Relaxed structures from a DFT study of an adlayer of atomic Ni on Al-terminated Ni2Al3(10-11)

They can include metastable forms and reference structures, such as a clean host or a free molecule. Learned potentials proposed many of the starting structures, and made any amorphous part.

A slab (Al60Ni55), relaxed in rev-vdW-DF2 with the first 50 atoms held:
115
Lattice="11.7163 0 0 -5.5533 10.3166 0 0 0 25" pbc="T T F"
Al 5.361 1.13 6
Al 1.908 3.193 6
Al -1.546 5.256 6
Al 6.716 7.32 6
Al 3.262 9.383 6
Al 2.685 0.572 6.107
Al 8.154 1.882 6.054
Al -0.769 2.635 6.107
Al 4.7 3.946 6.054
Al 7.493 4.698 6.107
Al 1.246 6.009 6.054
Al 4.039 6.762 6.107
Al -2.208 8.072 6.054
Al 0.585 8.825 6.107
Al 6.055 10.136 6.054
Ni 9.837 0.777 7.418
Ni 6.383 2.841 7.418
Ni 2.929 4.904 7.418
Ni -0.524 6.967 7.418
Ni -3.978 9.031 7.418
Ni 7.162 0.221 7.528
Ni 3.708 2.284 7.528
Ni 0.254 4.348 7.528
Ni -3.2 6.411 7.528
Ni 5.063 8.474 7.528
Al 2.598 0.427 8.839
Al -0.856 2.49 8.839
Al 7.407 4.553 8.839
Al 3.953 6.617 8.839
Al 0.499 8.68 8.839
Al 5.391 1.179 8.892
Al 8.184 1.932 8.946
Al 1.937 3.243 8.892
Al 4.73 3.995 8.946
Al -1.517 5.306 8.892
Al 1.276 6.059 8.946
Al 6.746 7.369 8.892
Al -2.178 8.122 8.946
Al 3.292 9.433 8.892
Al 6.085 10.185 8.946
Ni 7.074 0.074 10.257
Ni 3.62 2.138 10.257
Ni 0.166 4.201 10.257
Ni -3.287 6.264 10.257
Ni 4.975 8.328 10.257
Ni 0.945 1.582 10.366
Ni 9.207 3.645 10.366
Ni 5.753 5.708 10.366
Ni 2.299 7.771 10.366
Ni -1.155 9.835 10.366
Al 5.426 1.238 11.738
Al 8.101 1.794 11.67
Al 1.972 3.301 11.739
Al 4.647 3.857 11.67
Al -1.482 5.365 11.738
Al 1.194 5.92 11.67
Al 6.781 7.428 11.738
Al -2.26 7.984 11.67
Al 3.327 9.491 11.739
Al 6.002 10.047 11.67
Al 2.645 0.505 11.765
Al -0.809 2.568 11.766
Al 7.453 4.632 11.766
Al 3.999 6.694 11.766
Al 0.545 8.758 11.765
Ni 0.846 1.416 13.115
Ni 9.108 3.479 13.115
Ni 5.654 5.543 13.115
Ni 2.2 7.606 13.115
Ni -1.254 9.669 13.116
Ni 9.902 0.886 13.192
Ni 6.449 2.95 13.192
Ni 2.995 5.013 13.192
Ni -0.459 7.076 13.191
Ni -3.913 9.139 13.191
Al 5.339 1.092 14.366
Al 1.885 3.152 14.368
Al -1.57 5.218 14.367
Al 6.693 7.28 14.367
Al 3.237 9.344 14.368
Al 8.111 1.81 14.561
Al 4.657 3.873 14.561
Al 1.201 5.934 14.558
Al -2.252 7.998 14.56
Al 6.01 10.06 14.558
Al 2.611 0.448 14.768
Al -0.841 2.512 14.767
Al 7.42 4.576 14.768
Al 3.965 6.64 14.767
Al 0.512 8.701 14.768
Ni 7.156 0.211 16.044
Ni 9.633 0.435 16.046
Ni 3.702 2.274 16.044
Ni 6.179 2.498 16.048
Ni 0.248 4.338 16.044
Ni 2.725 4.562 16.046
Ni -3.206 6.401 16.045
Ni -0.729 6.625 16.047
Ni 5.057 8.464 16.044
Ni -4.183 8.688 16.047
Ni 4.807 0.202 16.452
Ni 1.355 2.268 16.457
Ni -2.101 4.329 16.454
Ni 6.162 6.392 16.454
Ni 2.709 8.457 16.457
Ni 0.158 0.265 16.813
Ni 8.419 2.326 16.819
Ni 4.966 4.389 16.819
Ni 1.513 6.455 16.813
Ni -1.942 8.516 16.817
Ni 2.517 0.29 17.067
Ni -0.938 2.353 17.066
Ni 7.325 4.417 17.068
Ni 3.871 6.479 17.066
Ni 0.417 8.543 17.067

A slab (Al60Ni59, net moment 8.6 μB), relaxed in rev-vdW-DF2 with the first 50 atoms held:
119
Lattice="11.7163 0 0 -5.5533 10.3166 0 0 0 25" pbc="T T F"
Al 5.361 1.13 6
Al 1.908 3.193 6
Al -1.546 5.256 6
Al 6.716 7.32 6
Al 3.262 9.383 6
Al 2.685 0.572 6.107
Al 8.154 1.882 6.054
Al -0.769 2.635 6.107
Al 4.7 3.946 6.054
Al 7.493 4.698 6.107
Al 1.246 6.009 6.054
Al 4.039 6.762 6.107
Al -2.208 8.072 6.054
Al 0.585 8.825 6.107
Al 6.055 10.136 6.054
Ni 9.837 0.777 7.418
Ni 6.383 2.841 7.418
Ni 2.929 4.904 7.418
Ni -0.524 6.967 7.418
Ni -3.978 9.031 7.418
Ni 7.162 0.221 7.528
Ni 3.708 2.284 7.528
Ni 0.254 4.348 7.528
Ni -3.2 6.411 7.528
Ni 5.063 8.474 7.528
Al 2.598 0.427 8.839
Al -0.856 2.49 8.839
Al 7.407 4.553 8.839
Al 3.953 6.617 8.839
Al 0.499 8.68 8.839
Al 5.391 1.179 8.892
Al 8.184 1.932 8.946
Al 1.937 3.243 8.892
Al 4.73 3.995 8.946
Al -1.517 5.306 8.892
Al 1.276 6.059 8.946
Al 6.746 7.369 8.892
Al -2.178 8.122 8.946
Al 3.292 9.433 8.892
Al 6.085 10.185 8.946
Ni 7.074 0.074 10.257
Ni 3.62 2.138 10.257
Ni 0.166 4.201 10.257
Ni -3.287 6.264 10.257
Ni 4.975 8.328 10.257
Ni 0.945 1.582 10.366
Ni 9.207 3.645 10.366
Ni 5.753 5.708 10.366
Ni 2.299 7.771 10.366
Ni -1.155 9.835 10.366
Al 5.995 10.06 11.617
Al 2.628 0.456 11.697
Al 5.423 1.246 11.731
Al 8.092 1.796 11.663
Al -0.833 2.558 11.736
Al 4.646 3.861 11.714
Al -1.476 5.355 11.743
Al 1.207 5.914 11.667
Al 6.769 7.417 11.737
Al -2.247 7.962 11.67
Al 1.976 3.295 11.775
Al 7.434 4.631 11.77
Al 3.997 6.683 11.791
Al 0.556 8.752 11.763
Al 3.32 9.481 11.757
Ni 0.847 1.45 13.072
Ni 9.102 3.502 13.098
Ni 2.19 7.604 13.137
Ni -3.906 9.083 13.117
Ni -1.224 9.655 13.107
Ni 9.863 0.893 13.156
Ni 6.456 2.942 13.215
Ni 2.986 4.995 13.234
Ni 5.654 5.55 13.191
Ni -0.455 7.062 13.183
Al 5.936 9.927 14.342
Al 5.437 1.1 14.368
Al -1.627 5.287 14.397
Al 6.77 7.318 14.408
Al 3.191 9.352 14.449
Al 2.674 0.53 14.467
Al 1.89 3.143 14.503
Al 1.133 5.838 14.536
Al 8.124 1.81 14.603
Al -2.2 8.012 14.64
Al -0.94 2.657 14.71
Al 4.688 3.944 14.707
Al 7.485 4.524 14.765
Al 3.842 6.699 14.808
Al 0.638 8.535 14.871
Ni 9.898 0.604 15.739
Ni 0.81 1.327 15.658
Ni -4.062 9.096 15.743
Ni -1.161 9.916 15.76
Ni 3.711 2.159 16.014
Ni 6.252 2.56 16.011
Ni 5.89 5.95 16.036
Ni 7.097 0.219 16.137
Ni 0.262 4.294 16.138
Ni 2.75 4.641 16.083
Ni -3.304 6.375 16.085
Ni 5.082 8.429 16.067
Ni -0.794 6.635 16.155
Ni -2.118 4.241 16.463
Ni 1.506 6.591 16.74
Ni 2.729 8.55 16.701
Ni 8.46 2.2 17.001
Ni 2.553 0.392 17.199
Ni -0.81 2.279 17.199
Ni 4.811 4.084 17.171
Ni 7.304 4.374 17.155
Ni 3.9 6.478 17.189
Ni -2.277 8.304 17.199
Ni 0.26 8.655 17.211
Ni 1.728 2.749 17.294
Ni 6.185 10.182 17.377
Ni 5.182 0.94 17.494
Ni 6.907 7.677 17.46
Ni 9.34 0.085 17.84

A slab (Al60Ni59, net moment 8.9 μB), relaxed in rev-vdW-DF2 with the first 50 atoms held:
119
Lattice="11.7163 0 0 -5.5533 10.3166 0 0 0 25" pbc="T T F"
Al 5.361 1.13 6
Al 1.908 3.193 6
Al -1.546 5.256 6
Al 6.716 7.32 6
Al 3.262 9.383 6
Al 2.685 0.572 6.107
Al 8.154 1.882 6.054
Al -0.769 2.635 6.107
Al 4.7 3.946 6.054
Al 7.493 4.698 6.107
Al 1.246 6.009 6.054
Al 4.039 6.762 6.107
Al -2.208 8.072 6.054
Al 0.585 8.825 6.107
Al 6.055 10.136 6.054
Ni 9.837 0.777 7.418
Ni 6.383 2.841 7.418
Ni 2.929 4.904 7.418
Ni -0.524 6.967 7.418
Ni -3.978 9.031 7.418
Ni 7.162 0.221 7.528
Ni 3.708 2.284 7.528
Ni 0.254 4.348 7.528
Ni -3.2 6.411 7.528
Ni 5.063 8.474 7.528
Al 2.598 0.427 8.839
Al -0.856 2.49 8.839
Al 7.407 4.553 8.839
Al 3.953 6.617 8.839
Al 0.499 8.68 8.839
Al 5.391 1.179 8.892
Al 8.184 1.932 8.946
Al 1.937 3.243 8.892
Al 4.73 3.995 8.946
Al -1.517 5.306 8.892
Al 1.276 6.059 8.946
Al 6.746 7.369 8.892
Al -2.178 8.122 8.946
Al 3.292 9.433 8.892
Al 6.085 10.185 8.946
Ni 7.074 0.074 10.257
Ni 3.62 2.138 10.257
Ni 0.166 4.201 10.257
Ni -3.287 6.264 10.257
Ni 4.975 8.328 10.257
Ni 0.945 1.582 10.366
Ni 9.207 3.645 10.366
Ni 5.753 5.708 10.366
Ni 2.299 7.771 10.366
Ni -1.155 9.835 10.366
Al 8.095 1.784 11.647
Al 4.642 3.871 11.639
Al 6.017 10.048 11.639
Al -0.817 2.54 11.722
Al 7.432 4.612 11.722
Al -1.476 5.374 11.729
Al 1.181 5.92 11.685
Al -2.255 7.973 11.685
Al 2.643 0.474 11.766
Al 5.414 1.23 11.75
Al 1.964 3.286 11.786
Al 3.973 6.679 11.766
Al 6.771 7.413 11.787
Al 0.543 8.754 11.763
Al 3.325 9.476 11.751
Ni 9.126 3.509 13.05
Ni 9.867 0.891 13.147
Ni 0.858 1.425 13.113
Ni 6.47 2.921 13.146
Ni 5.656 5.558 13.113
Ni 2.922 5.008 13.211
Ni -0.453 7.087 13.219
Ni 2.178 7.606 13.151
Ni -3.883 9.072 13.212
Ni -1.242 9.649 13.151
Al 5.434 1.069 14.42
Al 4.556 3.74 14.381
Al -1.541 5.269 14.37
Al 3.174 9.417 14.422
Al 5.943 9.913 14.383
Al 1.87 3.131 14.541
Al 6.678 7.257 14.542
Al 8.133 1.846 14.594
Al -0.927 2.664 14.64
Al 7.592 4.573 14.641
Al 2.729 0.436 14.708
Al 1.199 5.969 14.702
Al 3.896 6.738 14.711
Al -2.218 8.015 14.705
Al 0.52 8.712 14.778
Ni 9.896 0.697 15.739
Ni 0.742 1.352 15.681
Ni 6.285 2.853 15.74
Ni 5.643 5.418 15.681
Ni 2.962 4.651 15.97
Ni -4.216 8.938 15.97
Ni 7.139 0.185 16.121
Ni 3.814 2.211 16.084
Ni 0.24 4.248 16.111
Ni -3.279 6.351 16.11
Ni 4.949 8.535 16.087
Ni -0.786 6.528 16.19
Ni -2.187 4.184 16.398
Ni 2.56 8.225 16.395
Ni -0.884 10.273 16.383
Ni 8.319 2.161 17.059
Ni 1.5 6.23 17.052
Ni -2.136 8.396 17.058
Ni 0.33 8.4 17.11
Ni 2.436 0.426 17.161
Ni -0.872 2.333 17.202
Ni 1.799 2.837 17.233
Ni 7.275 4.467 17.2
Ni 4.03 6.474 17.163
Ni 6.455 7.053 17.231
Ni 4.826 3.979 17.395
Ni 6.028 10.266 17.394
Ni 5.795 1.69 17.63
Ni 3.553 10.043 17.634

A slab (Al60Ni59, net moment 8.6 μB), relaxed in rev-vdW-DF2 with the first 50 atoms held:
119
Lattice="11.7163 0 0 -5.5533 10.3166 0 0 0 25" pbc="T T F"
Al 5.361 1.13 6
Al 1.908 3.193 6
Al -1.546 5.256 6
Al 6.716 7.32 6
Al 3.262 9.383 6
Al 2.685 0.572 6.107
Al 8.154 1.882 6.054
Al -0.769 2.635 6.107
Al 4.7 3.946 6.054
Al 7.493 4.698 6.107
Al 1.246 6.009 6.054
Al 4.039 6.762 6.107
Al -2.208 8.072 6.054
Al 0.585 8.825 6.107
Al 6.055 10.136 6.054
Ni 9.837 0.777 7.418
Ni 6.383 2.841 7.418
Ni 2.929 4.904 7.418
Ni -0.524 6.967 7.418
Ni -3.978 9.031 7.418
Ni 7.162 0.221 7.528
Ni 3.708 2.284 7.528
Ni 0.254 4.348 7.528
Ni -3.2 6.411 7.528
Ni 5.063 8.474 7.528
Al 2.598 0.427 8.839
Al -0.856 2.49 8.839
Al 7.407 4.553 8.839
Al 3.953 6.617 8.839
Al 0.499 8.68 8.839
Al 5.391 1.179 8.892
Al 8.184 1.932 8.946
Al 1.937 3.243 8.892
Al 4.73 3.995 8.946
Al -1.517 5.306 8.892
Al 1.276 6.059 8.946
Al 6.746 7.369 8.892
Al -2.178 8.122 8.946
Al 3.292 9.433 8.892
Al 6.085 10.185 8.946
Ni 7.074 0.074 10.257
Ni 3.62 2.138 10.257
Ni 0.166 4.201 10.257
Ni -3.287 6.264 10.257
Ni 4.975 8.328 10.257
Ni 0.945 1.582 10.366
Ni 9.207 3.645 10.366
Ni 5.753 5.708 10.366
Ni 2.299 7.771 10.366
Ni -1.155 9.835 10.366
Al 4.641 3.87 11.618
Al 5.415 1.226 11.736
Al 8.115 1.772 11.67
Al 7.436 4.582 11.697
Al -1.485 5.373 11.731
Al 1.183 5.923 11.663
Al 3.975 6.685 11.736
Al -2.262 7.988 11.714
Al 3.332 9.482 11.743
Al 6.016 10.041 11.666
Al 2.643 0.493 11.791
Al -0.799 2.562 11.762
Al 1.966 3.291 11.755
Al 6.784 7.422 11.775
Al 0.526 8.758 11.77
Ni 0.836 1.413 13.136
Ni 6.455 2.893 13.117
Ni 9.138 3.466 13.107
Ni 5.655 5.577 13.072
Ni 2.195 7.628 13.098
Ni 9.907 0.872 13.183
Ni 2.954 5.019 13.157
Ni -0.451 7.069 13.215
Ni -3.922 9.122 13.234
Ni -1.254 9.676 13.191
Al 4.582 3.739 14.344
Al 5.416 1.128 14.407
Al 1.837 3.161 14.447
Al -1.473 5.229 14.37
Al 3.182 9.413 14.398
Al 7.483 4.657 14.467
Al 6.699 7.27 14.503
Al 5.941 9.965 14.535
Al 8.162 1.821 14.639
Al 1.215 5.936 14.603
Al 3.867 6.782 14.711
Al -2.219 8.069 14.707
Al 2.487 0.508 14.808
Al 0.578 8.649 14.766
Al -0.717 2.345 14.87
Ni 6.301 2.905 15.743
Ni 2.988 4.728 15.74
Ni 5.62 5.455 15.659
Ni 9.2 3.724 15.758
Ni -3.197 6.285 16.016
Ni -0.656 6.686 16.014
Ni -1.018 10.075 16.034
Ni 7.059 0.184 16.085
Ni 3.73 2.238 16.066
Ni 0.189 4.346 16.139
Ni 5.07 8.419 16.137
Ni -4.157 8.767 16.083
Ni 9.569 0.445 16.155
Ni 2.691 8.367 16.465
Ni 0.154 0.401 16.738
Ni 1.377 2.361 16.697
Ni 1.552 6.327 17.001
Ni 2.546 0.289 17.189
Ni 8.084 2.113 17.2
Ni -1.093 2.465 17.21
Ni 7.361 4.518 17.2
Ni 3.998 6.404 17.2
Ni -2.097 8.211 17.171
Ni 0.396 8.501 17.156
Ni 6.537 6.877 17.296
Ni 4.83 3.991 17.376
Ni 5.553 1.485 17.46
Ni -1.727 5.063 17.494
Ni 2.433 4.212 17.842

A slab (Al60Ni59, net moment 8.9 μB), relaxed in rev-vdW-DF2 with the first 50 atoms held:
119
Lattice="11.7163 0 0 -5.5533 10.3166 0 0 0 25" pbc="T T F"
Al 5.361 1.13 6
Al 1.908 3.193 6
Al -1.546 5.256 6
Al 6.716 7.32 6
Al 3.262 9.383 6
Al 2.685 0.572 6.107
Al 8.154 1.882 6.054
Al -0.769 2.635 6.107
Al 4.7 3.946 6.054
Al 7.493 4.698 6.107
Al 1.246 6.009 6.054
Al 4.039 6.762 6.107
Al -2.208 8.072 6.054
Al 0.585 8.825 6.107
Al 6.055 10.136 6.054
Ni 9.837 0.777 7.418
Ni 6.383 2.841 7.418
Ni 2.929 4.904 7.418
Ni -0.524 6.967 7.418
Ni -3.978 9.031 7.418
Ni 7.162 0.221 7.528
Ni 3.708 2.284 7.528
Ni 0.254 4.348 7.528
Ni -3.2 6.411 7.528
Ni 5.063 8.474 7.528
Al 2.598 0.427 8.839
Al -0.856 2.49 8.839
Al 7.407 4.553 8.839
Al 3.953 6.617 8.839
Al 0.499 8.68 8.839
Al 5.391 1.179 8.892
Al 8.184 1.932 8.946
Al 1.937 3.243 8.892
Al 4.73 3.995 8.946
Al -1.517 5.306 8.892
Al 1.276 6.059 8.946
Al 6.746 7.369 8.892
Al -2.178 8.122 8.946
Al 3.292 9.433 8.892
Al 6.085 10.185 8.946
Ni 7.074 0.074 10.257
Ni 3.62 2.138 10.257
Ni 0.166 4.201 10.257
Ni -3.287 6.264 10.257
Ni 4.975 8.328 10.257
Ni 0.945 1.582 10.366
Ni 9.207 3.645 10.366
Ni 5.753 5.708 10.366
Ni 2.299 7.771 10.366
Ni -1.155 9.835 10.366
Al 8.098 1.795 11.632
Al 6.002 10.027 11.644
Al 2.609 0.438 11.671
Al -0.844 2.545 11.697
Al 4.653 3.851 11.69
Al -1.473 5.37 11.725
Al 1.199 5.914 11.706
Al 6.78 7.412 11.734
Al -2.253 7.962 11.685
Al 0.526 8.732 11.748
Al 5.414 1.223 11.791
Al 1.983 3.293 11.775
Al 7.437 4.628 11.75
Al 3.989 6.671 11.768
Al 3.306 9.468 11.77
Ni 9.91 0.835 13.109
Ni 0.836 1.461 13.055
Ni 9.108 3.528 13.097
Ni -1.27 9.673 13.134
Ni 6.464 2.94 13.19
Ni 2.997 4.984 13.224
Ni 5.678 5.542 13.164
Ni -0.485 7.068 13.216
Ni 2.199 7.623 13.163
Ni -3.902 9.069 13.167
Al 2.633 0.617 14.377
Al 8.131 1.707 14.395
Al -1.46 5.22 14.364
Al 6.635 7.372 14.389
Al 5.375 1.153 14.544
Al -0.797 2.575 14.511
Al 1.878 3.269 14.532
Al 3.293 9.351 14.521
Al 5.981 10.035 14.489
Al 4.769 3.789 14.631
Al 0.428 8.844 14.62
Al 7.486 4.714 14.738
Al 1.278 5.899 14.674
Al 3.912 6.735 14.667
Al -2.301 7.891 14.752
Ni 0.915 1.477 15.75
Ni 9.836 0.795 15.774
Ni 6.683 2.635 15.936
Ni 9.187 3.39 15.921
Ni -4 9.243 15.895
Ni -1.485 9.978 15.909
Ni 7.22 0.14 16.008
Ni 3.518 2.168 16.007
Ni 3.149 4.73 16.001
Ni 5.53 5.724 16.014
Ni -0.355 6.912 15.996
Ni 2.037 7.9 16.008
Ni -0.125 4.337 16.114
Ni 5.272 8.316 16.101
Ni -2.332 5.714 16.469
Ni 7.467 6.958 16.538
Ni 7.344 4.566 17.136
Ni -2.173 8.082 17.148
Ni 5.36 1.15 17.247
Ni 1.682 3.214 17.233
Ni 4.983 3.683 17.213
Ni 1.463 5.815 17.19
Ni 3.715 6.808 17.192
Ni 0.203 8.939 17.208
Ni -0.789 2.331 17.269
Ni 3.479 9.415 17.27
Ni 5.999 10.286 17.294
Ni 2.376 0.586 17.412
Ni 8.383 1.698 17.427
